DFT results

| Compound | Case | Theory | Remark | Adsorbate binding energy (negative = attractive) [eV] | Adsorption energy difference from the bare surface (positive if weaker) [eV] |
|---|---|---|---|---|---|
| NH₃ on Ru(0001) with 2.9 preadsorbed CH₂CHCH₂ per nm² | 1.02 nm² cell | RPBE//rev-vdW-DF2 | the same calculation in rev-vdW-DF2 missed its lab check on clean surfaces | -0.04 | 0.60 |